InGaZnO4 (amorphous, quench rate = 270 K/ps), Ga atom (bonded to 5 O; 3.22 Å from the defect) at interstitial H (charge -1; as a hydroxyl; nearest metals Ga at 2.4 Å, In at 2.6 Å, In at 2.6 Å, Zn at 3.0 Å and Ga at 3.2 Å) by r2SCAN (remark: not checked against measurements; a learned potential made the glass; it may ionize in a larger cell; metals trap two of the electrons, and in HSE06 such forms are almost never as stable as charge +1; includes a lasting rearrangement of the glass; without the cell's charged background, about 0.2 eV higher per unit of positive charge; with the core hole its sign may differ) => initial-state chemical shift of the Ga 1s binding energy from its mean in the defect-free film -0.26 eV, initial-state Ga 1s core-level shift (CLS) from the same atom's binding energy in the pristine structure 0.21 eV